Calculated properties

1. Ga7As6Sb (R3m), +3% biaxial strain in the (0001) plane, other dimensions held: HSE06 calculated smallest direct gap 0.204 eV
2. MoNi$_7$ (P$\bar{6}$m2, hexagonal), -0.5% equibiaxial strain in (0001): HSE12s calculated band gap 0.0 eV
3. Sr$_2$RhCdN (P4/mmm, tetragonal), under uniaxial strain of +2% in the [001] direction: r2SCAN volume 23 Å³/atom
4. Nb$_4$TiC$_3$ (P6$_3$/mmc, hexagonal), under an applied pressure of 16 GPa: LAK density of states within about 0.4 eV of the Fermi level 0.593 states/eV per atom